Simulation summary

We ran DD-PBE0 on Al6N5P (P31m) (-2.4% biaxial strain in the (0001) plane) and found that its calculated E_gap is 4.70 eV. We ran DD-r2SCANH on Ca3BPO3 (P63/mmc) and found that its calculated E_gap is 4.09 eV. When BaZnSi3 (I4mm) is calculated with DFT-HSE06, the calculated E_gap is 0.00 eV. When GaAl4P5 (I-4m2) is calculated with r2SCAN0, the calculated E_gap is 3.10 eV. Experiment gives KTaO3 (Pm-3m) a band gap of 3.6 eV (n-type). When KTaO3 (Pm-3m) is calculated with DFT-HSE06, the calculated E_gap is 3.52 eV. We ran DFT-PBEsol on ordered W0.375Mo0.625 (No. 115) (fixed Ta3Mo5 cell) and found that its calculated E_gap is 0.00 eV. When BiMoN3 (No. 26) (fixed YMoN3 cell) is calculated with r2SCANh, the calculated E_gap is 1.40 eV. We ran HSE06+D3(BJ) on AsTeS2 (No. 1) and found that its calculated E_gap is 1.10 eV. When Cd4SSe2Te (No. 115) is calculated with PBE0, the calculated E_gap is 2.05 eV. We ran DFT-HSE06 on TaHf2Mo3Al2 (C2) (on the lattice of TaNb2Mo3Al2) and found that its calculated E_gap is 0.00 eV. When Ba2Sr2As2O (No. 139) is calculated with DFT-HSE06, the calculated E_gap is 1.21 eV. We ran DFT-r2SCAN on RbCsMgBr2Cl2 (I4mm) and found that its calculated E_gap is 5.01 eV. When TiNH (No. 216) is calculated with rev-vdW-DF2, the calculated E_gap is 0.32 eV. When BaMgAu (No. 129) is calculated with HSEsol, the calculated E_gap is 0.00 eV. When SrAg5 (No. 216) (under 1.5 GPa pressure) is calculated with DFT-HSE06, the calculated E_gap is 0.00 eV. When Sr6S5Se (C2/m) (+0.75% biaxial strain in the (001) plane) is calculated with DFT (LDA), the calculated E_gap is 2.24 eV.